{"compound": "bare Cu(100)", "system": "ordered monolayer of the thiol C11H24S (R-SH → RS* + ½ H2, R = undecyl), 3.94 molecules per nm², 1 per cell", "method": "BEEF-vdW on rev-vdW-DF2 geometries", "remark": "not checked against measurements; without the metal adatoms that real thiolates bind", "reaction energy per molecule (from the uncoated surface and the gas, negative if favourable) [eV]": -1.71}